At the ωB97M-V//ωB97X-D3(BJ) level, gas-phase negative ion formation via e⁻ + TeCl₂ → TeCl + Cl⁻ (remark: not checked against measurements) shows a thermochemical threshold energy at 0 K of -1.08 eV.
According to PBE0-D3(BJ)//ωB97X-D3(BJ), F atom elimination from SiF₂ClI upon gas-phase electron capture to leave the SiFClI⁻ anion (remark: not checked against measurements) has a thermochemical threshold energy at 0 K of 3.46 eV.
At the B2GP-PLYP-D3(BJ)//ωB97X-D3(BJ) level, the gas-phase dissociative electron attachment e⁻ + Fe(OAc)2 → Fe(OAc) + OAc⁻ (remark: not checked against measurements; a ground state's spin is unsure) shows a thermochemical threshold energy at 0 K of 1.70 eV.
According to B2GP-PLYP-D3(BJ)//ωB97X-D3(BJ), dissociative ionization of gaseous MoF₅Cl into MoF₄Cl + F⁺ + 2 e⁻ by electron impact (remark: not checked against measurements) has a thermochemical threshold energy at 0 K of 20.86 eV.
According to CCSD(T)//ωB97X-D3(BJ), gas-phase negative ion formation via e⁻ + SiH₃(NH₂) → SiH₂(NH₂) + H⁻ (remark: not checked against measurements) has a thermochemical threshold energy at 0 K of 3.14 eV.
At the B2GP-PLYP-D3(BJ)//ωB97X-D3(BJ) level, the gas-phase ion-pair formation e⁻ + Ir(Me-amd)(CO) → Ir(Me-amd)⁻ (rearranged) + CO⁺ + e⁻ (Me-amd: N,N'-dimethylacetamidinato) (remark: not checked against measurements; includes a large, rough spin-orbit shift; spin-contaminated) shows a thermochemical threshold energy at 0 K of 16.80 eV.
At the PBE0-D3(BJ)//ωB97X-D3(BJ) level, the gas-phase dissociative electron attachment e⁻ + InH2(NEtMe) → InH(NEtMe)⁻ + H (remark: not checked against measurements) shows a thermochemical threshold energy at 0 K of 1.32 eV.
According to ωB97M-V//ωB97X-D3(BJ), the gas-phase dissociative electron attachment e⁻ + MoMeCl3 → MoMeCl2⁻ + Cl (remark: not checked against measurements) has a thermochemical threshold energy at 0 K of 1.58 eV.
According to r²SCAN-D4//ωB97X-D3(BJ), the gas-phase dissociative ionization e⁻ + W(NMe2) → W + NMe2⁺ + 2 e⁻ (remark: not checked against measurements; includes a large, rough spin-orbit shift; a ground state's spin is unsure; the ion is taken intact, though it has a lower isomer) has a thermochemical threshold energy at 0 K of 11.62 eV.
According to CCSD(T)//ωB97X-D3(BJ), H-atom loss on electron ionization of gaseous YHCl₂ (products: YCl₂⁺ + H + 2 e⁻) (remark: not checked against measurements) has a thermochemical threshold energy at 0 K of 9.66 eV.
At the CCSD(T)//ωB97X-D3(BJ) level, dissociative ionization of gaseous SbFBr₂ into SbBr₂ + F⁺ + 2 e⁻ by electron impact (remark: not checked against measurements) shows a thermochemical threshold energy at 0 K of 21.92 eV.
According to PBE0-D3(BJ)//ωB97X-D3(BJ), the gas-phase dissociative ionization e⁻ + HfF4(CO) → HfF4 + CO⁺ + 2 e⁻ (remark: not checked against measurements) has a thermochemical threshold energy at 0 K of 14.27 eV.
According to B2GP-PLYP-D3(BJ)//ωB97X-D3(BJ), the reaction ZrCl(OH)₂(g) + e⁻ → Zr(OH)₂⁺(g) + Cl⁻(g) + e⁻ (remark: not checked against measurements) has a thermochemical threshold energy at 0 K of 8.10 eV.
According to r²SCAN-D4//ωB97X-D3(BJ), the gas-phase ion-pair formation e⁻ + GeMe3(SiCl3) → GeMe2(SiCl3)⁺ + CH3⁻ + e⁻ (remark: not checked against measurements) has a thermochemical threshold energy at 0 K of 10.13 eV.
According to PBE0-D3(BJ)//ωB97X-D3(BJ), the gas-phase dissociative ionization e⁻ + NMe → N + CH3⁺ + 2 e⁻ (remark: not checked against measurements) has a thermochemical threshold energy at 0 K of 13.32 eV.
At the B2GP-PLYP-D3(BJ)//ωB97X-D3(BJ) level, dissociative ionization of gaseous HfF₄(CO) into HfF₃(CO) + F⁺ + 2 e⁻ by electron impact (remark: not checked against measurements) shows a thermochemical threshold energy at 0 K of 23.99 eV.
At the CCSD(T)//ωB97X-D3(BJ) level, the gas-phase dissociative electron attachment e⁻ + iPrOH → (CH3)2COH⁻ + H (parent molecule: isopropanol) (remark: not checked against measurements) shows a thermochemical threshold energy at 0 K of 3.98 eV.
At the r²SCAN-D4//ωB97X-D3(BJ) level, the gas-phase ion-pair formation e⁻ + HfCp(OMe)3 → Hf(OMe)3⁺ + Cp⁻ + e⁻ (remark: not checked against measurements) shows a thermochemical threshold energy at 0 K of 8.27 eV.
According to ωB97M-V//ωB97X-D3(BJ), the gas-phase dissociative electron attachment e⁻ + Se(NMe2)2 → Se(NMe2) + NMe2⁻ (remark: not checked against measurements) has a thermochemical threshold energy at 0 K of 1.31 eV.
At the r²SCAN-D4//ωB97X-D3(BJ) level, the gas-phase dissociative electron attachment e⁻ + MoO2 → MoO⁻ + O (remark: not checked against measurements; a ground state's spin is unsure) shows a thermochemical threshold energy at 0 K of 5.67 eV.
According to ωB97M-V//ωB97X-D3(BJ), the reaction TiCl₂(OH)(g) + e⁻ → TiCl(OH)⁺(g) + Cl⁻(g) + e⁻ (remark: not checked against measurements) has a thermochemical threshold energy at 0 K of 8.48 eV.
At the ωB97M-V//ωB97X-D3(BJ) level, the gas-phase dissociative ionization e⁻ + SnMeBr → SnBr + CH3⁺ + 2 e⁻ (remark: not checked against measurements) shows a thermochemical threshold energy at 0 K of 12.08 eV.
According to PBE0-D3(BJ)//ωB97X-D3(BJ), the gas-phase dissociative electron attachment e⁻ + GeCl2(NEtMe) → GeCl(NEtMe)⁻ + Cl (remark: not checked against measurements) has a thermochemical threshold energy at 0 K of 1.53 eV.
According to CCSD(T)//ωB97X-D3(BJ), the gas-phase dissociative ionization e⁻ + Se(SiH3) → Se + SiH3⁺ + 2 e⁻ (remark: not checked against measurements) has a thermochemical threshold energy at 0 K of 11.18 eV.